At the anisotropic Eliashberg theory in r2SCAN level, beta-Sn (space group I41/amd) (mu star: 0.09) shows an anisotropic Eliashberg Tc (r2SCAN) of 5.1 K. As measured, it has a superconducting temperature of 3.7 K (zero field).